According to r2SCAN+rVV10, RbSbS2 in P-1, triclinic has an elastic stiffness C44 of 9.7 GPa, an elastic stiffness C55 of 11.4 GPa, an elastic stiffness C66 of 11.3 GPa, an elastic stiffness C14 of -0.8 GPa, an elastic stiffness C15 of 1.8 GPa and an elastic stiffness C16 of 2.7 GPa.
According to DFT (r2SCAN), CrRh4Pt4 in I4/mmm has a per-atom electron population of the occupied Cr(3d) states of 4.9, a chromium 3d band centre (filled states only, Fermi level at zero) of -2.47 eV, a per-atom electron population of the occupied Rh(4d) states of 8.2, a rhodium 4d band centre (filled states only, Fermi level at zero) of -3.00 eV, a per-atom electron population of the occupied Pt(5d) states of 8.9 and a platinum 5d band centre (filled states only, Fermi level at zero) of -3.79 eV.